Computed values

1. Co_Rh at the Σ5 (310)[001] STGB of CsCl-type RhAl, solute coverage of one atom per 0.84 nm²: RPBE (remark: not checked against measurements) impurity segregation energy at the most favourable site with respect to a substitutional lattice site in bulk RhAl (negative = exothermic) -0.08 eV